Simulation summary

Crystal  System  Theory  Remark  Result
bare Ta(110) surface  C atom (in C5H12AlO; bonded to H, O and 2 C) of reacted AlMe2(OiPr) (split into C5H12AlO (on Ta) and H (on Ta)), θ = 0.81 nm⁻²  RPBE ΔSCF on r2SCAN+rVV10 geometries  not checked against measurements; other products may be lower  core-level C 1s binding-energy shift (relative to C bonded to H, O and 2 C in gaseous AlMe2(OiPr), after adding the adsorbate-free surface's work function) -0.49 eV
bare m-HfO2(001) surface  C atom (bonded to 3 H and C; 1.9 Å above the adsorbate-free surface's top heavy atom) of intact adsorbed AlEt3, θ = 0.95 nm⁻²  r2SCAN ΔSCF on r2SCAN+rVV10 geometries  not checked against measurements; the surface is metastable, as it has a lower form; at best metastable, as a reacted form is lower  E_B(C 1s) − E_B(C 1s of C bonded to 3 H and C in gaseous AlEt3) -0.02 eV; initial-state C 1s CLS vs. C bonded to 3 H and C in gas-phase AlEt3 1.41 eV; carbon 1s shift, final-state (screening) part, relative to C bonded to 3 H and C in gaseous triethylaluminum -1.43 eV
monoclinic ZrO2(-111) hydroxylated to 4.5 bridged OH groups/nm²  C atom (in C2H6Ga; bonded to 3 H and Ga; one of 2 alike) of the adsorbed product of the step O-H* + GaMe3 → O-GaMe2* + CH4, θ = 0.75 nm⁻²  HSE06 ΔSCF on r2SCAN+rVV10 geometries  not checked against measurements; the product may have lower forms  C 1s XPS chemical shift vs. gas-phase Ga(CH3)3 (C bonded to 3 H and Ga) -1.18 eV
Si(100)-(2×1) with every dimer capped by one OH and one H, the OH groups aligned on one side of the row  C atom (in a molecule with no bond to the surface; bonded to 3 H and C; one of 2 alike) of intact adsorbed iPrOH, θ = 0.85 nm⁻²  r2SCAN ΔSCF on r2SCAN+rVV10 geometries  not checked against measurements; the surface is metastable, as it has a lower form  core-level C 1s binding-energy shift relative to C bonded to 3 H and C in gaseous iPrOH, a mean over 2 such atoms -1.27 eV; initial-state part of the C 1s shift (relative to C bonded to 3 H and C in gaseous iPrOH, a mean over 2 such atoms) -0.03 eV; final-state (screening) part of the C 1s shift (relative to C bonded to 3 H and C in gaseous iPrOH, a mean over 2 such atoms) -1.24 eV
hydroxylated α-cristobalite SiO2(101) (single silanols, 4.9 OH/nm²)  C atom (in a molecule with no bond to the surface; bonded to 2 H, C and S; one of 2 alike) of intact adsorbed Et2S, θ = 0.61 nm⁻²  HSE06 ΔSCF on r2SCAN+rVV10 geometries  not checked against measurements  core-level C 1s binding-energy shift (relative to C bonded to 2 H, C and S in gaseous Et2S) -0.33 eV
bare amorphous Al2O3 substrate  C atom (bonded to 2 H, O and C) of intact adsorbed EtOH, θ = 0.90 nm⁻²  r2SCAN ΔSCF on r2SCAN+rVV10 geometries  not checked against measurements; one small patch, and a learned potential made the glass; at best metastable, as a reacted form is lower  ΔE_B(C 1s) relative to gas-phase ethanol (C bonded to 2 H, O and C) 0.93 eV; initial-state part of the C 1s shift (relative to C bonded to 2 H, O and C in gaseous EtOH) 1.91 eV; final-state (screening) part of the C 1s shift (relative to C bonded to 2 H, O and C in gaseous EtOH) -0.98 eV
Mo(110) surface with a 1/2 ML (2×1) oxygen overlayer in threefold sites  C atom (in C9H21O3Ti; bonded to H, O and 2 C; one of 3 alike) of reacted Ti(OiPr)4 (split into C9H21O3Ti (on Mo and O) and C3H7O (on Mo)), θ = 0.55 nm⁻²  RPBE ΔSCF on r2SCAN+rVV10 geometries  not checked against measurements; other products may be lower  core-level C 1s binding-energy shift (relative to C bonded to H, O and 2 C in gaseous Ti(OiPr)4, after adding the adsorbate-free surface's work function) -0.68 eV
Si3N4 (amorphous, 4.3 NH2 + 4.3 NH per nm²)  C atom (in C11H20O2; bonded to 2 C and O) of reacted 2,2,6,6-tetramethyl-3,5-heptanedione (enol) (inserted into a surface Si-N bond), θ = 0.43 nm⁻²  HSE06 ΔSCF on r2SCAN+rVV10 geometries  not checked against measurements; one small patch, and a learned potential made the glass; the surface is metastable, as it has a lower form; other products may be lower  core-level C 1s binding-energy shift (relative to C bonded to O and 2 C in gaseous Hthd, 1.32, 1.37 and 1.51 Å from its heavy neighbours) -2.12 eV